According to hybrid DFT (HSE06), Zr₃TaN₄ (zirconium tantalum nitride) in R3̄m has a DOS within ~0.4 eV of E_F of 0.299 states/eV per atom.
According to rVV10, the v_{Pu} (q = 0) defect in PuNTe in P4/nmm (cell size N_atoms = 24) has a DOS within ~0.4 eV of E_F of 1.341 states/eV per atom, a spin polarisation of the electronic states near the Fermi level of 52.10 %, a net spin magnetisation per cell of 23.73 Bohr magnetons and a largest single-site spin moment (m_max) of 3.441 Bohr magnetons.
According to HSEsol, Ta₂AlC MAX phase has a DOS within ~0.4 eV of E_F of 0.262 states/eV per atom.
At the DFT-PBEsol level, the Ti_{Ta} defect in intermetallic TaRhNiZn in I4̄m2 (substitution level 1/8) (remark: doubtful: the average over energy may be far from the value at the Fermi level itself, and can even change the other way) shows a DOS within ~0.4 eV of E_F of 0.444 states/eV per atom.